- Ba3Lu2O7 in I4/mmm, +2% biaxial strain in the (110) plane, other dimensions held: MACE-MPA-0 (machine-learned potential) softest optical mode frequency at q = 0 (negative if unstable) 32.67 cm^-1
- Au3VSe4 in P-43m, +1.5% biaxial strain in the (110) plane, other dimensions held: HSE06 theoretical minimum direct energy gap 1.511 eV, energy difference ΔE with respect to the unstrained lattice 2.801 meV/atom, average in-plane normal stress (+ tensile, − compressive) 1.061 GPa
- ZrV$_2$Al$_2$ in P4/mbm: HSE06 theoretical band gap 0.00 eV
- Ba$_2$AlBiO$_6$ in Fm-3m: r2SCAN (remark: without LO-TO splitting) highest optical phonon frequency at Γ 684 cm^-1